Simulation summary

crystal, symmetry, method, remark, ΔE_f [eV atom⁻¹], experiment
monoclinic Pd₄Cu₃In₂, C2/m, r2SCAN+SOC, doubtful: it includes the strain energy of another functional's geometry, -0.34, -
orthorhombic HfNiSi₃, Cmmm, r2SCAN+rVV10, -, -0.56, -
rhombohedral KNaLiAu₃P₂, R3m, vdW-DF-cx, -, -0.37, -
monoclinic SbSeO, C2, MACE-MPA-0+D3(BJ) (machine-learned potential), doubtful: it relaxed to a cell whose proportions differ from the given one's by over 8%, -0.87, -
monoclinic Ba₂Ga₂O₅, C2/m, DFT (LDA), doubtful: it includes the strain energy of another functional's geometry, -2.49, -
Ni2CuGe4, R-3m, BEEF-vdW, doubtful: it includes the strain energy of another functional's geometry, -0.07, -
Rb2CaSn, Cmcm, DFT-PBEsol, -, -0.09, -
orthorhombic Pb₄SnTe₅, Immm, r2SCAN+SOC, doubtful: it includes the strain energy of another functional's geometry, -0.38, -
MgHgZn2S4, Cm, SevenNet-l3i5 (machine-learned potential), -, -0.77, -
monoclinic Te₆AsP₇, Pm, HSE06+D3(BJ), doubtful: it includes the strain energy of another functional's geometry, 0.24, -
Pb2SeTe, Pmn21, DFT-r2SCAN, -, -0.58, -
cubic TiNi₅, F4̄3m, DFT-r2SCAN, -, -0.20, -
Nb2CN, Imm2, SOGGA, -, -0.83, -
chalcopyrite CdSnSb₂, -, WC, -, 0.04, -
tetragonal ordered Mg₀.₅Hg₀.₅Te, I4̄2d, rVV10, doubtful: it includes the strain energy of another functional's geometry, -0.43, -
orthorhombic BaMg₅Pt₂, Immm, DFT-PBEsol, -, -0.54, -
monoclinic Sc₅SnTe₅, C2/m, SOGGA, doubtful: it includes the strain energy of another functional's geometry, -1.10, -
rhombohedral Sc₄HfAl₂, R3̄m, DFT-PBEsol, -, -0.22, -
trigonal TiV₅S₆, P3̄1m, DFT-r2SCAN, -, -1.10, -
monoclinic NiAuBi₃, P2₁/m, DFT-HSE06, -, -0.04, -
monoclinic Ce₄N₂Se₃, C2/c, DFT-PBEsol, -, -1.72, -
orthorhombic Ti₁₂Mo₂FeNi, Cmmm, PET-OMat-S (machine-learned potential), -, -0.11, -
monoclinic TiMoS₄, Cm, r2SCAN+D3(BJ), -, -1.20, -
Pd2Sn, Pnma, DFT-r2SCAN, doubtful: it includes the strain energy of another functional's geometry, -0.52, -
monoclinic Fr₂Tl₃I₅, C2/m, r2SCAN+D3(BJ)-ATM, -, -1.28, -
orthorhombic GdFeC₂, Amm2, DFT-r2SCAN, doubtful, -0.27, -
orthorhombic Sb₂GeO₅, Cmc2₁, DFT-PBEsol, -, -1.51, -
Mg3Rh2NiIn3, P-62m, DFT-r2SCAN, -, -0.34, -
huanzalaite (MgWO₄), -, WC, doubtful: it includes the strain energy of another functional's geometry, -2.47, formation enthalpy = -366.3 kcal/mol (298 K)
monoclinic BaIrO₃, C2/c, DFT-r2SCAN, doubtful: it includes the strain energy of another functional's geometry, -1.80, -
rhombohedral ScBi₃S₆, R3̄, MS1, -, -0.70, -
orthorhombic Ca₄AgCuN₂, Amm2, N12, doubtful: it includes the strain energy of another functional's geometry, -0.37, -